Calculated properties

GGA-PBE gives Rb4GeSe4 (P4_2/nmc) a cell volume per atom of 38.0 A^3/atom.